DFT results

With PBEsol, we obtain for Ta3NbN4O4 (space group #8) (under biaxial strain of +3% in the (001) plane, other dimensions fixed) an average electron effective mass of 1.15 m_0.
Calculations on a 2D sheet of WMoS2Te2 with PBE (remark: doubtful) yield a VBM depth below vacuum of 5.03 eV.
With PBE, we obtain for ZrOHCl (space group #25) (-0.8% isotropic strain within the (001) plane) (remark: doubtful) a shortest O–neighbor distance in the first coordination shell of 0.991 angstrom and a longest O bond length in the first coordination shell of 0.991 angstrom.
With LDA, we obtain for Ti2NbW3Al10 (space group #99) (under biaxial strain of +3% in the (110) plane, other dimensions fixed) a DOS within ~0.4 eV of EF of 0.535 states/eV per atom and a direction-averaged in-plane stress σip (positive for tension) of 10.12 GPa.